Calculated properties

compound, system, theory, remark, "E_f per adsorbate at 8.3 nm⁻² (average, referenced to H2O(g) and H2(g)) [eV]", "E_f per adsorbate at 12.4 nm⁻² (average, referenced to H2O(g) and H2(g)) [eV]"
layer of adsorbed OH on aluminum-terminated Ni2Al3 (10-11), 1.21 nm² cell, RPBE//rev-vdW-DF2, not checked against measurements; the surface itself rearranges, -1.25, -1.16